At the TASK level, an O vacancy near the interface of SiO2-on-Si(001) (structure model 3) (1.8 Å from interface 1 in a-SiO2, coordinated by 2 Si) (remark: one site in one model; shallow levels aren't counted) shows a thermodynamically stable charge state across the entire band gap of Si of 0.00 e.